crystal & space group & system & theory & remark & result \\
\hline
SnGe14Si & P3m1, no. 156 & nitrogen substituting for germanium (site 13 of 14), with 1.79% nitrogen & r²SCAN & - & unit-cell parameter a 4.016 angstrom; cell parameter along the c axis 26.31 angstrom; ⟨dNN⟩ (dopant site, 4-fold coordination) 2.135 angstrom; ΔV_atom/V_atom -1.742 % \\
In12La3Mg & P4/mmm, no. 123 & - & r2SCAN+SOC & - & electronic density of states near the Fermi level (within about 0.4 eV) 0.408 states/eV per atom \\
MnBa2O3 & C2/c, no. 15 & strontium substituting for barium (site 2 of 2), site fraction 1/8 & r²SCAN & not the ground state & calculated widest DOS gap near the Fermi level EF 1.327 eV; calculated HOMO-LUMO gap 1.327 eV \\
Pd2AuZn & Fm-3m & - & vdW-DF3-opt1 & - & electronic density of states near the Fermi level (within about 0.2 eV) 0.272 states/eV per atom; mean magnitude of the group velocity on the Fermi surface 7.483 10⁵ m/s \\
Nb3S4 & P-3m1, no. 164 & two-dimensional structure, 1 monolayer & r2SCAN+D3(BJ) & - & electronic density of states near the Fermi level (within about 0.2 eV) 0.257 states/eV per atom \\
InRuSc (10-10) & P-62m, no. 189 & film thickness 10.9 Å & PET-MAD-S 1.6 (machine-learned potential) & - & surface energy 1.53 J/m2 \\
GaRh6Mo & P4/mmm, no. 123 & - & HSE06 & - & electronic density of states near the Fermi level (within about 0.4 eV) 0.435 states/eV per atom; VRH shear modulus G 149.8 GPa; E_VRH 380.7 GPa; C11 497.7 GPa; C12 121.0 GPa; C13 202.8 GPa \\
Bi2Sn3PdSr3 (10-10) & P-62m, no. 189 & film thickness 14.1 Å & HSE06 & - & electronic density of states near the Fermi level (within about 0.2 eV) 0.238 states/eV per atom \\
TiRuAl5 & P4/mmm & Hf substituting for Ti, 1 in 4 & r2SCAN+SOC & - & electronic density of states near the Fermi level (within about 0.4 eV) 0.383 states/eV per atom \\
Cu4Pd & I4/m, no. 87 & - & rMS-RPBEl & - & electronic density of states near the Fermi level (within about 0.4 eV) 0.335 states/eV per atom \\
V2CaO5 & Pmmn, no. 59 & niobium substituting for vanadium, with 25% niobium & rVV10 & not the ground state; doubtful: the moment doesn't fit the electron count, so bands are partly filled on this k-mesh & net spin magnetic moment per cell 3.188 μB; largest single-site spin moment (m_max) 1.146 μB \\
Ba2GaSn6 & Fm-3m & - & HSE12 & - & electronic density of states near the Fermi level (within about 0.4 eV) 0.370 states/eV per atom \\